Computed values

Compound & Symmetry & Method & Remark & Maximum zone-center phonon frequency (no LO-TO splitting) [cm⁻¹] \\
\hline
tetragonal K2 O4 Rb1 Re1 & I-4 & r2SCAN meta-GGA & without LO-TO splitting & 862 \\